DFT results

With TASK on r2SCAN geometries, we obtain for Si3Ge (P-4m2) with Al on 6.25% of the Ge sites (7.5×10²⁰ cm⁻³) (ordered alloy, periodic array of neutral dopants, at the undoped r2SCAN lattice, no spin-orbit coupling) (remark: not checked against measurements) a no. of itinerant holes per dopant atom of 1. With r2SCAN+rVV10, we obtain for polar orthorhombic (Pca21) ZrO2 with Ta on 3.12% of the cation sites and N on 1.56% of the anion sites (stress-free, one quasi-random Zr31TaO63N cell, uniform polarization reversal with oxygen crossing the cation planes, through Pbcm) a mean anion displacement between the two polarization states, relative to the cations of 0.693 Å and a path-averaged dynamical charge of the anion of -2.02 e. Calculations on the gas-phase dissociative ionization e⁻ + TaOF3 → TaOF2 + F⁺ + 2 e⁻ with B2GP-PLYP-D3(BJ)//ωB97X-D3(BJ) (remark: not checked against measurements) yield a thermochemical threshold at 0 K of 23.91 eV. With PBEsol with spin–orbit coupling + Landauer transport, we obtain for the Σ57 (445)[1-10] symmetric tilt grain boundary in CsCl-type IrAl (remark: the same calculation in r2SCAN missed its lab check on pure metals' clean boundaries; may not be converged) a specific resistance of 8.95 fΩ m², an average reflection probability R of 73.3 % and a Landauer conductance divided by cross-sectional area of 0.08191 ×10¹⁵ S/m². Calculations on the antipolar Pbca phase of HfO2 with 12.5% of the cations replaced by La, another 6.25% by Ge and 3.12% of the O atoms removed for charge compensation (fully relaxed Hf26La4Ge2O62 supercell, one special quasi-random structure) with HSE06 on r2SCAN+rVV10 geometries (remark: not checked against measurements) yield a calculated band gap (counting any defect levels) of 5.40 eV. With r2SCAN, we obtain for the W atom adsorbed on the (321) surface of bcc W (without surface reconstruction) (remark: not checked against measurements) a formation energy relative to the bulk of 0.80 eV. With r2SCAN, we obtain for an O atom (bonded to 1 In, 1 Ga and 1 Zn; to 1 In, 1 Ga and 2 Zn without the defect; 2.39 Å from the defect) at an O vacancy (charge 0; the missing O was bonded to 1 In, 1 Ga and 2 Zn; nearest metals Zn at 1.6 Å, In at 1.9 Å, Zn at 2.3 Å, Ga at 2.5 Å and Zn at 3.2 Å) in amorphous multicomponent oxide with In, Ga and Zn cations in a mole ratio of 1:1:2 (remark: not checked against measurements; a learned potential made the glass; it may ionize in a larger cell; includes a lasting rearrangement of the glass; with the core hole its sign may differ) an O 1s binding energy shift in the initial-state approximation, relative to the O mean in the pristine film of -0.38 eV and an initial-state O 1s core-level shift (CLS) from the same atom's binding energy in the pristine structure of 0.19 eV. With B2GP-PLYP-D3(BJ)//ωB97X-D3(BJ), we obtain for gaseous RuI3 (name: ruthenium triiodide) (remark: not checked against measurements; a ground state's spin is unsure) an ionization energy (adiabatic) of 8.10 eV. Calculations on Ta((CH3)3CN)(NH2) adsorbed on N-terminated ε-TaN(10-11) with rev-vdW-DF2 yield a q_Bader(ads) of -0.38 e, a change in work function due to adsorption of one adsorbate per 1.12 nm² of -1.00 eV and a highest-frequency harmonic mode of the adsorbate of 3427 cm-1. With PBEsol, we obtain for rutile TiO2 with 2 Y for Ti and 1 O vacancy in 8 formula units (lowest arrangement found, (101) film clamped to the lattice of MoO2, space group P1) (remark: not checked against measurements) a ΔE_strain relative to the unstrained structure of 5.8 meV per formula unit, a mean biaxial stress (negative if compressive) of -0.2 GPa, an in-plane epitaxial strain applied through basal lattice constant a (positive for tension) of 2.06 % and an in-plane misfit strain from the c lattice constant (tensile positive) of -11.12 %. Calculations on a Te atom occupying an O lattice site in low quartz (silicon(IV) oxide) (M_tot = 2 μ_B at q = +2, M_tot = 1 μ_B at q = +1, metastable state at q = +1) with HISS yield a configuration-coordinate difference ΔQ between the q = +2 and q = +1 equilibrium geometries of 3.32 amu^½ Å and a maximum atomic displacement between charge states +2 and +1 of 0.22 Å. Calculations on a Ge dangling bond (backed by three Ge) near the interface of GeO2 on Ge(001) (model 2) (2.3 Å into the Ge from interface 1) with TASK (remark: one site in one model; one charge is only metastable; the same calculation in HSE06 failed its lab check on Si and SiC) yield a thermodynamic charge-state transition energy (+1/0) from the top of the germanium valence band of -0.53 eV and a thermodynamic charge-state transition energy (0/-1) from the top of the germanium valence band of -0.16 eV. With HSE06 on r2SCAN geometries, we obtain for the 96 O atoms in amorphous InGaZnO4 (defect-free, quenched sample 7) (remark: such values missed their lab check; a learned potential made the glass) a mean absolute ¹⁷O quadrupolar coupling constant C_Q over all sites of 3.68 MHz, a magnitude of the ¹⁷O quadrupole coupling constant C_Q averaged over the 42 atoms with 3 metal nearest neighbors of 4.86 MHz and a magnitude of the ¹⁷O quadrupole coupling constant C_Q averaged over the 54 atoms with 4 metal nearest neighbors of 2.76 MHz. With r2SCAN+rVV10, we obtain for a free-standing (011) film of 5 cation layers cut from polar orthorhombic (Pca21) HfO2 (polar axis c, bare) (remark: not checked against measurements) a normalised mid-film polar displacement δ/δ_bulk along the bulk displacement direction of 76 %, a size of the in-plane polar shift between the cation and anion sublattices in the middle of the film of 0.238 Å and a cation off-centering with respect to the anion sublattice in the middle of the film, toward the positive face of 0.080 Å. With HSE06 on r2SCAN+rVV10 geometries, we obtain for antipolar orthorhombic (Pbca) Hf0.5Zr0.5O2 with Gd on 6.25% of the cation sites and compensating vacancies on 1.56% of the O sites (clamped to the polar phase's (111) plane at -2% biaxial strain, in its own lowest orientation, one quasi-random Hf15Zr15Gd2O63 cell) (remark: not checked against measurements; 4f levels left out) a calculated band gap (counting any defect levels) of 4.90 eV. Calculations on BaNi2P4 in I4/mmm (r2SCAN structure) with r2SCAN + Boltzmann transport with a constant mean free path (remark: this method missed its lab check) yield an apparent carrier concentration from the magnitude of the mean Hall coefficient at 295 K of 1.34 ×10²² cm⁻³ and a Hall-effect mobility at 295 K per nm of carrier mean free path of 2.46 cm²/(V s). Calculations on an O atom (bonded to 1 O at 1.46 Å and 3 Hf at 2.21 to 2.38 Å; 1.5 Å from the defect's centre; 2.7 Å into the amorphous HfO2 from the interface) at an O dangling bond (backed by two Hf) (charge +1; 1.8 Å into the amorphous HfO2 from the interface) in a stack of amorphous HfO2 on monolayer MoS2 with PBEsol ΔSCF on HSE06+D3(BJ) geometries (remark: atoms' shifts narrowly missed their lab check; one small model of the interface) yield an O 1s chemical shift from the average binding energy in the bulk-like region of the amorphous HfO2 in the absence of the defect of 2.43 eV, an O 1s ΔBE (initial-state part, ref. mean BE inside a-HfO2 without the defect) of 2.56 eV and an O 1s CLS, screening part (ref. mean line inside defect-free a-HfO2) of -0.13 eV. With LC-ωPBE-D3(BJ)/SMD//B3LYP-D4, we obtain for the aqueous cleavage of the Ge-O bond of Ge(OH)3-OSiH3 (a cluster model of SiGe's oxide) by two HF (3 further explicit waters, etchant at 1 mol/L, its parts already together, a second alternative to the lowest path found, associative path) (remark: this method missed its lab check) an effective activation Gibbs energy at 25 °C (maximum rise above the lowest preceding minimum, reactants included) of 48.6 kJ mol⁻¹. With ωB97M-V/C-PCM//B3LYP-D4 with no outer waters and a literature proton hydration energy, we obtain for the dissociation of aqueous [Mn(OH)3(H2O)3] into H⁺ and [Mn(OH)4(H2O)2]⁻ (remark: the same calculation in ωB97M-V/SMD missed its lab check; a structure keeps a stray imaginary mode) an acid ionization constant (pK_a) at 25 °C of 10.3. Calculations on perovskite SrTiO3 ((111) film clamped to the lattice of SrRuO3, space group R3c, pseudocubic axes a ≤ b ≤ c, single domain at 0 K and fixed strain) with PBEsol (remark: the same calculation in r2SCAN+rVV10 missed its lab check; functionals disagree on whether it's polar; seems to include a switch that may be irreversible; the cell is polar, so this may be a frozen ferroelectric's response; omits the quantum motion that keeps real SrTiO3 non-polar) yield a through-thickness large-signal dielectric constant κ for a ±1 MV/cm field swing of 344, a through-thickness polarization induced by a 1 MV/cm field (polarity with the weaker response) of 8.63 μC/cm² and a dielectric energy storage density under 1 MV/cm perpendicular to the film for the stiffer field sign of 3.85 J/cm³. With r2SCAN-D4//ωB97X-D3(BJ), we obtain for gaseous MoBr2 (name: molybdenum dibromide) (remark: not checked against measurements) a VIE of 8.40 eV, an ionization energy (adiabatic) of 8.30 eV, an EA_v of 1.90 eV, an EA_ad of 2.54 eV and a first VDE of the corresponding monoanion of 2.78 eV. With rev-vdW-DF2//r2SCAN+rVV10, we obtain for the reaction 1/2 H2(g) → H(surface) on initially clean Rh(111) after adsorption of 1.3 H atoms per nm² (0.75 nm² slab cell) (remark: r2SCAN+rVV10 missed its lab check; its electronic state is in doubt; r2SCAN+rVV10's magnetism here may be an artefact) an average reaction energy from zero to this coverage of -0.53 eV. With r2SCAN-D4//ωB97X-D3(BJ), we obtain for the gas-phase protolysis Pt(CH3)3Cp + CH3OH → Pt(CH3O)(CH3)2Cp + CH4 (remark: the same calculation in ωB97M-V missed its lab check on transition metals' reaction enthalpies) a molar reaction enthalpy ΔrH at T = 298 K of 10.4 kJ mol⁻¹. With HSE06 on r2SCAN geometries, we obtain for an O atom (bonded to 2 In and 2 Zn; 2.99 Å from the defect) at an O vacancy holding one H (charge +1; as H on metal; the missing O was bonded to 1 In, 1 Ga and 1 Zn; nearest metals Ga at 1.8 Å, Zn at 1.9 Å, In at 2.2 Å, In at 3.5 Å and Ga at 3.5 Å) in amorphous multicomponent oxide with In, Ga and Zn cations in a mole ratio of 2:1:2 (remark: such values missed their lab check; a learned potential made the glass) a ¹⁷O quadrupolar coupling constant C_Q of 3.76 MHz. Calculations on the etch step HF(g) → F (on 1 Ga) + H (on 1 As) (HF splitting its H-F bond, starting over Ga and As) on clean GaAs(110) surface (A_cell = 1.35 nm²) with r2SCAN+rVV10 yield a zero-point energy term ΔZPE in the reaction barrier from the adsorbed state of -0.13 eV, a zero-point energy correction to the TS energy with respect to the isolated reactants of -0.08 eV, a ΔE_ZPE of adsorption into the pre-reaction state of 0.05 eV and a zero-point energy correction to the reaction energy relative to the separated reactants of 0.00 eV. Calculations on Ge–Si bond cleavage in Ge(GeH3)(SiH3)(OH)-SiH3 (a cluster model of SiGe) by HF2⁻ in aqueous solution (3 extra explicit H2O, [etchant] = 1 M, direct route, no adduct) with B3LYP-D4/C-PCM (remark: this method missed its lab check; rough, as its top isn't a saddle; ωB97M-V's barriers for Ge and SiGe are far above those from measured etch rates) yield a Gibbs free energy at 25 °C of the upper point relative to the lower point (points taken from the ωB97M-V barrier) of 162.0 kJ mol⁻¹. With B3LYP-D4/C-PCM, we obtain for the second transition state in the aqueous cleavage of the Si-N bond of SiH(NH2)2-NHSiH3 (a cluster model of hydrogen-rich nitride or polysilazane) by water (3 further explicit waters, in pure water, associative path; at this point: H transfer) a length of the Si–N bond to the leaving group of 1.918 Å and a magnitude of the imaginary frequency ν‡ of 909 cm-1. Calculations on a C atom (in CHO2; bonded to H and 2 O) of reacted HCOOH (split into CHO2 (on Mo) and H (on O)) on O(2×1)/Mo(110) with threefold-hollow adsorption at θ_O = 0.5 (surface coverage 0.89 nm⁻²) with RPBE ΔSCF on r2SCAN+rVV10 geometries (remark: not checked against measurements; other products may be lower) yield a ΔEB(C 1s) with Φ of the adsorbate-free surface added, referenced to the C site bonded to H and 2 O in gaseous HCOOH of -3.70 eV. Calculations on rutile TiO2 with 2 Mg for Ti and 4 Ta for Ti in 12 formula units (lowest arrangement found, stress-free, space group Cmmm) with r2SCAN+rVV10 (remark: not checked against measurements) yield a Mg effective coordination number of 6, a maximum displacement of magnesium atoms from their ideal sites of 0.00 Å, an average bond length dav of Ta of 1.974 Å, a min. Ta bond length of 1.907 Å, a Ta effective coordination number of 5.8 and a maximum displacement of tantalum atoms from their ideal sites of 0.07 Å. With scalar-relativistic PBE0, we obtain for a two-atom system of uncharged Cu and Mo in free space (collision: head-on, energy: CM frame, electronic state: lowest found) (remark: not checked against measurements) a minimum interatomic separation R_min in a collision at 1 eV of 1.880 Å, a minimum interatomic separation R_min in a collision at 3 eV of 1.752 Å, a minimum interatomic separation R_min in a collision at 10 eV of 1.536 Å, a minimum interatomic separation R_min in a collision at 30 eV of 1.299 Å, a minimum interatomic separation R_min in a collision at 100 eV of 1.036 Å and a minimum interatomic separation R_min in a collision at 300 eV of 0.812 Å. Calculations on a two-atom system of uncharged Na and Pd in free space (lowest potential curve found, separated-atom asymptote set to zero) with scalar-relativistic ωB97M-V (remark: not checked against measurements) yield an interaction energy ΔE_int at 0.2 Å of 9330.4 eV, an interaction energy ΔE_int at 0.25 Å of 5730.7 eV, an interaction energy ΔE_int at 0.3 Å of 3745.8 eV, an interaction energy ΔE_int at 0.35 Å of 2590.1 eV, an interaction energy ΔE_int at 0.4 Å of 1864.3 eV and an interaction energy ΔE_int at 0.45 Å of 1354.1 eV. With ωB97M-V//r2SCAN+rVV10, we obtain for the reaction O-H* + HfCl4 → O-HfCl3* + HCl (first ligand exchange) on β-Si3N4(0001) terminated with 6.0 OH and 6.0 NH groups per nm² (in-plane supercell area 1.50 nm²) (remark: r2SCAN+rVV10 missed its lab check on barriers; a lower path may exist) an activation energy with respect to the adsorbed reactant of 1.10 eV, a transition-state energy relative to the separated reactants of -0.01 eV, a reverse barrier from an intermediate of 0.60 eV and an overall barrier height, largest energy difference between any state and a later, higher one, counting desorption of 1.18 eV.